DFT results

[DFT (r2SCAN)] Hf2PtAl3 (space group P6_3/mmc, No. 194) (remark: the magnetic order is undecided): net magnetic moment μ = 0.10 μB per atom
[DFT (PBE)] MgCoGa2 (space group P-42_1m, No. 113): calculated bandgap energy = 0.07 eV
[r²SCAN+rVV10] NaVCl3 (space group Pnma, No. 62): largest altermagnetic band splitting = 0.03 eV, average altermagnetic spin splitting = 0.004 eV, energy of the lowest non-altermagnetic order relative to the lowest altermagnetic order = 0.9 meV per magnetic atom
[hybrid DFT (HSE06)] Cs2ScAlS4 (space group C2/c, No. 15): net magnetic moment μ = 0.00 μB per atom
[DFT (PBE)] Ta3Ru2Ir5Cu10 (space group P4/mmm, No. 123): net magnetic moment μ = 0.00 μB per atom
[optB86b-vdW] TaI5 (tantalum pentaiodide) (space group P6_3/mmc, No. 194): net magnetic moment μ = 0.00 μB per atom
[r²SCAN+rVV10] Pb3Mg3(TeO6)(PO4)2 (space group P321): E_form = -2.23 eV per atom
[DFT (r2SCAN)] Mn3Rh (space group Cmcm): E_form = -0.31 eV per atom
[DFT (r2SCAN)] AlTiBO5 (space group P21): K0 = 211 GPa
[r²SCAN+U] CrVSiO5 (space group C2/c, No. 15): volume per atom = 11.0 A^3/atom
[DFT (r2SCAN)] FeNi3Be4 (space group Im-3m, No. 229) (remark: the magnetic order is undecided): net magnetic moment μ = 0.00 μB per atom
[diffusion Monte Carlo on cohesion (with LDA's fixed nodes, against r²SCAN+rVV10)] LaHCl2 (space group P63/mmc): change in cohesive energy on going from DFT to diffusion QMC = 0.07 eV per atom